Calculations on Pb2SbVO6 (Amm2) with PBEsol (remark: doubtful: the run may have ended in a false, metastable or unconverged electronic or spin state) yield an average volume per atom of 12.9 Å^3/atom.
Calculations on ordered Ge0.5Si0.5O2 (Cmmm) (+1.5% biaxial strain parallel to (001)) with PET-OMat-S+D3(BJ) (machine-learned potential) yield an average volume per atom of 8.9 Å^3/atom.